Computed values

* BaPbHfZrO₆ [Pmmm]: PBEsol (remark: doubtful: the cell and its end members may not have kept one structure) BaPbHf₂O₆–BaPbZr₂O₆ mixing energy (P4/mmm endmembers as reference) 0.182 meV per atom